GaAl2PAs2 in #8 was studied in PBE, where its formation enthalpy equals -0.48 eV atom⁻¹. KBiS2 (potassium bismuth sulfide) in #166 was studied in r²SCAN+D4 (remark: doubtful: it includes the strain energy of another functional's geometry), where its formation enthalpy equals -0.98 eV atom⁻¹.